DFT results

With PBEsol, we obtain for monoclinic WMo2Nb2Al (Cm) a mean distance from Mo to its 8 nearest neighbours of 2.751 Å and a mean distance from W to its 8 nearest neighbours of 2.746 Å.

With PBEsol, we obtain for orthorhombic Fe6MoCr2Si3 (Immm) a mean distance from Mo to its 8 nearest neighbours of 2.444 Å.

With r2SCAN, we obtain for orthorhombic MoCr3V6 (Amm2) a mean distance from Mo to its 8 nearest neighbours of 2.560 Å.

Calculations on orthorhombic Pt3W2MoNb6 (Immm) with PBEsol (remark: doubtful: the cells may differ in a second way, such as a distortion that only some of them made, so their differences needn't come from the stated change) yield a mean distance from Mo to its 8 nearest neighbours of 2.799 Å and a mean distance from W to its 8 nearest neighbours of 2.763 Å.

Calculations on orthorhombic Mo3CrV6 (Amm2) with r2SCAN yield a mean distance from Mo to its 8 nearest neighbours of 2.611 Å.